Task: estimate the r2SCAN meta-GGA result for PbYO (P4/nmm, no. 129).
Answer: shear modulus 32 GPa and Young's modulus 84 GPa

Task: estimate the RPBE result for the (10-10) Zr5Pb3Sn surface (P6_3/mcm, no. 193) (remark: on (10−10), next to Zr).
Answer: energy of H2's fragments side by side in RPBE -1.11 eV

Task: estimate the r²SCAN+rVV10 result for HfSiO4 (I41/amd).
Answer: density 6.99 g/cm³, energy above competing phases -50 meV/atom and cohesive energy 7.33 eV/atom
In the lab, HfSiO4 (I41/amd) shows a density of 7 g/cm³ (tetragonal, 298 K).

Task: estimate the r2SCAN meta-GGA result for the (01-12) Mo3N2 surface (R-3m, no. 166).
Answer: surface energy 2.8 J/m2

Task: estimate the r²SCAN+rVV10 result for NaCl-type calcium selenide.
Answer: density 3.83 g/cm³ and cohesive energy 4.79 eV/atom
As measured, it has a density of 3.8 g/cm³ and a cohesive energy of 776 kJ/mol, or 4.02 eV per atom (heats of formation).

Q: What does r²SCAN+rVV10 give for Y4CN (Imma)?
A: The formation energy is -0.9 eV/atom.

Q: What does rev-vdW-DF2 give for HfSnTe4 (Cmc2_1, no. 36)?
A: The magnetic moment is 0.0 μB/atom.

Q: What does DFT (PBEsol) give for the (105) YSc2Mg2 surface (I4/mmm, no. 139)?
A: The work function is 3.7 eV.

Q: What does HSE06 hybrid DFT give for Gd4PdO7 (P-1, no. 2)?
A: The calculated least direct gap is 2.93 eV.

Task: estimate the RPBE result for the (11-20) ordered MgTe0.5Se0.5 surface (R3m, no. 160).
Answer: adsorption energy of H by RPBE 1.69 eV

Q: What does r2SCAN meta-GGA give for the (11-24) Sr3SbBO3 surface (P6_3/mmc, no. 194)?
A: The surface energy is 0.9 J/m2.

Q: What does r2SCAN meta-GGA give for Cu2ZnS3 (P6_3/mmc, no. 194) (treated as non-magnetic)?
A: The volume is 18 Å³/atom.